Within r2SCAN-D4//ωB97X-D3(BJ), the gas-phase formation of IrH(acac)Br(CO)<sub>2</sub> from Ir(acac)(CO)<sub>2</sub> and HBr via oxidative addition (acac: acetylacetonate) (remark: the same calculation in ωB97M-V missed its lab check on transition metals' reaction enthalpies; the path may end in a higher isomer of the product) is found to have a reaction enthalpy at 298 K of -66.5 kJ/mol. the vapor-phase conversion of Zn(C<sub>2</sub>H<sub>5</sub>)<sub>2</sub> to Zn((CH<sub>3</sub>)<sub>3</sub>CNH)(C<sub>2</sub>H<sub>5</sub>) by protonolysis with (CH<sub>3</sub>)<sub>3</sub>CNH<sub>2</sub> (byproduct C<sub>2</sub>H<sub>6</sub>) was studied in r2SCAN-D4//ωB97X-D3(BJ), where its reaction enthalpy at 298 K equals -55.1 kJ/mol. the gas-phase ligand exchange TiHCpCl2 + AlH3 → TiH2CpCl + AlH2Cl was studied in ωB97M-V//ωB97X-D3(BJ) (remark: not checked against measurements), where its reaction enthalpy at 298 K equals 22.9 kJ/mol, its Gibbs energy of reaction at 100 °C and 1 bar equals 15.1 kJ/mol, its Gibbs energy of reaction at 200 °C and 1 bar equals 12.9 kJ/mol, its Gibbs energy of reaction at 300 °C and 1 bar equals 10.6 kJ/mol and its Gibbs energy of reaction at 400 °C and 1 bar equals 8.3 kJ/mol. Within PW6B95-D3(BJ)//ωB97X-D3(BJ), the gas-phase formation of Nb(NH<sub>2</sub>NH)(CH<sub>3</sub>O)<sub>4</sub> and CH<sub>3</sub>OH from Nb(CH<sub>3</sub>O)<sub>5</sub> and N<sub>2</sub>H<sub>4</sub> by protonolysis (remark: the same calculation in ωB97M-V missed its lab check on transition metals' reaction enthalpies) is found to have a reaction enthalpy at 298 K of 25.0 kJ/mol. the gas-phase formation of Ga(C<sub>2</sub>H<sub>5</sub>)<sub>2</sub>Br and C<sub>2</sub>H<sub>6</sub> from Ga(C<sub>2</sub>H<sub>5</sub>)<sub>3</sub> and HBr by protonolysis was studied in r2SCAN-D4//ωB97X-D3(BJ), where its reaction enthalpy at 298 K equals -174.4 kJ/mol. Within ωB97M-V//ωB97X-D3(BJ), the gas-phase ligand-exchange reaction SiH<sub>2</sub>Br<sub>2</sub> + AlH<sub>3</sub> → SiH<sub>3</sub>Br + AlH<sub>2</sub>Br (remark: not checked against measurements) is found to have a reaction enthalpy at 298 K of -74.2 kJ/mol, a Gibbs energy of reaction at 100 °C and 1 bar of -78.0 kJ/mol, a Gibbs energy of reaction at 200 °C and 1 bar of -79.1 kJ/mol, a Gibbs energy of reaction at 300 °C and 1 bar of -80.2 kJ/mol and a Gibbs energy of reaction at 400 °C and 1 bar of -81.2 kJ/mol. the gas-phase oxidative addition Cu(hfac) + CH3CH2I → Cu(C2H5)(hfac)I (hfac: hexafluoroacetylacetonate) was studied in ωB97M-V//ωB97X-D3(BJ) (remark: this method missed its lab check on transition metals' reaction enthalpies; a species has a lower, rearranged form), where its reaction enthalpy at 298 K equals -39.3 kJ/mol, its Gibbs energy of reaction at 100 °C and 1 bar equals 26.5 kJ/mol, its Gibbs energy of reaction at 200 °C and 1 bar equals 45.2 kJ/mol, its Gibbs energy of reaction at 300 °C and 1 bar equals 63.8 kJ/mol and its Gibbs energy of reaction at 400 °C and 1 bar equals 82.3 kJ/mol. Within r2SCAN-D4//ωB97X-D3(BJ), the gas-phase abstraction Sc(Me-amd)3 + H → Sc(CH3NC(CH3)NCH2)(Me-amd)2 + H2 (Me-amd: N,N'-dimethylacetamidinate) (remark: the same calculation in ωB97M-V missed its lab check on transition metals' reaction enthalpies) is found to have a reaction enthalpy at 298 K of -92.6 kJ/mol. Within ωB97M-V//ωB97X-D3(BJ), the gas-phase protolysis Al(CH3CH(CH3)O)(CH3)2 + CH3C(O)OH → Al(CH3CH(CH3)O)(CH3C(O)O)(CH3) + CH4 is found to have a reaction enthalpy at 298 K of -212.5 kJ/mol, a Gibbs energy of reaction at 100 °C and 1 bar of -190.2 kJ/mol, a Gibbs energy of reaction at 200 °C and 1 bar of -184.3 kJ/mol, a Gibbs energy of reaction at 300 °C and 1 bar of -178.4 kJ/mol and a Gibbs energy of reaction at 400 °C and 1 bar of -172.4 kJ/mol. Within r2SCAN-D4//ωB97X-D3(BJ), the gas-phase protolysis Nb(N(CH3)2)5 + CH3CH(CH3)OH → Nb(CH3CH(CH3)O)(N(CH3)2)4 + HN(CH3)2 (remark: the same calculation in ωB97M-V missed its lab check on transition metals' reaction enthalpies) is found to have a reaction enthalpy at 298 K of -60.8 kJ/mol. Within ωB97M-V//ωB97X-D3(BJ), the gas-phase protolysis Ta((CH3)3CN)(N(CH3)2)3 + H2O2 → Ta((CH3)3CN)(N(CH3)2)2(OOH) + HN(CH3)2 (remark: this method missed its lab check on transition metals' reaction enthalpies) is found to have a reaction enthalpy at 298 K of -65.4 kJ/mol, a Gibbs energy of reaction at 100 °C and 1 bar of -68.9 kJ/mol, a Gibbs energy of reaction at 200 °C and 1 bar of -70.3 kJ/mol, a Gibbs energy of reaction at 300 °C and 1 bar of -71.6 kJ/mol and a Gibbs energy of reaction at 400 °C and 1 bar of -73.0 kJ/mol. the gas-phase reaction RuCp2 + Si(OH)(OSiH3)3 → RuCp(OH) + Si(OSiH3)3(cyclo[CHCHCHCHCH]) (second reactant: a molecular model of a lone silanol; surface modeled: silica) was studied in PBE0-D3(BJ)//ωB97X-D3(BJ) (remark: not checked against measurements), where its reaction enthalpy at 298 K equals 346.4 kJ/mol. the gas-phase oxidative addition Mo(CH2CHCHCH2)2 + SiH2Cl2 → MoH(CH2CHCHCH2)2(SiHCl2) was studied in r2SCAN-D4//ωB97X-D3(BJ) (remark: the same calculation in ωB97M-V missed its lab check on transition metals' reaction enthalpies; the bond is only partly broken in the product), where its reaction enthalpy at 298 K equals -184.9 kJ/mol. the gas-phase protolysis Ru(CH2CHCH2)2(cod) + HCOOH → Ru(CH2CHCH2)(HCOO)(cod) + CH3CHCH2 (cod: 1,5-cyclooctadiene) was studied in PBE0-D3(BJ)//ωB97X-D3(BJ) (remark: the same calculation in ωB97M-V missed its lab check on transition metals' reaction enthalpies), where its reaction enthalpy at 298 K equals -18.6 kJ/mol. the gas-phase ligand exchange WO2Cl2 + SiH2I2 → WO2ClI + SiH2ClI was studied in CCSD(T)//ωB97X-D3(BJ) (remark: not checked against measurements), where its reaction enthalpy at 298 K equals -12.2 kJ/mol. the gas-phase ligand-exchange reaction Nb(CH<sub>3</sub>)<sub>3</sub>Cl<sub>2</sub> + Zn(C<sub>2</sub>H<sub>5</sub>)<sub>2</sub> → Nb(C<sub>2</sub>H<sub>5</sub>)(CH<sub>3</sub>)<sub>2</sub>Cl<sub>2</sub> + Zn(C<sub>2</sub>H<sub>5</sub>)(CH<sub>3</sub>) was studied in CCSD(T)//ωB97X-D3(BJ) (remark: not checked against measurements), where its reaction enthalpy at 298 K equals -17.3 kJ/mol.